hydroxylated monoclinic ZrO2(001), with 7.5 bridging OH per nm², reaction O-Ti(OiPr)3* + H2O → O-Ti(OH)(OiPr)2* + iPrOH (co-reactant's ligand exchange; following O-H* + Ti(OiPr)4 → O-Ti(OiPr)3* + iPrOH; the grafted Ti is bonded to two O and one OH of the surface), 1.07 nm² cell
functional: r²SCAN+rVV10
remark: not checked against measurements
binding energy of the reactant to the surface (negative if bound): -0.99 eV
net energy change from isolated reactants to isolated products: 0.30 eV
reaction energy ΔE_r before product desorption, referenced to the separated reactants: -0.78 eV
ΔE_des (gaseous product): 1.08 eV